crystal, case, functional, remark, ⁶⁹Ga principal hyperfine coupling constant (smallest in magnitude) [MHz], middle principal value of A(⁶⁹Ga) by magnitude [MHz], gallium-69 hyperfine parameter along the principal axis of strongest coupling [MHz]
wurtzite gallium mononitride, "Mn dopant on a Ga site adjacent to an In dopant on a Ga site, charge +2, spin 1, about C1 symmetry, nucleus: Ga with 4 N at 1.92 to 2.05 Å, 3.19 Å from the atom with the most spin", HSE06, the isotropic part lacks core polarization, 23.9, 24.0, 29.8